Computed values

Task: estimate the r2SCAN result for La2AgSn in P21/m (remark: metallic, and in good metals electrons carry most of the heat).
Answer: bulk/shear modulus ratio 2.15, longitudinal wave velocity 3.56 km/s, shear-wave speed cs 1.91 km/s, Debye sound velocity vD 2.13 km/s, θD 202 K and κ_min 0.42 W/(m·K)

Task: estimate the r2SCAN result for RbMo6Se7 in R-3.
Answer: average partial charge on rubidium by Bader partitioning 0.86 e, average partial charge on molybdenum by Bader partitioning 0.76 e and average partial charge on selenium by Bader partitioning -0.78 e

Task: estimate the r2SCAN result for Pd3AgAu3 in P63/m.
Answer: interband ε2 at 3 eV 11 and interband ε2 at 5 eV 5.1

Q: What does r2SCAN give for D019 YAl3 in P63/mmc?
A: The shortest Al–Al distance is 2.73 Å and the minimum yttrium–aluminum bond distance d_min is 3.08 Å.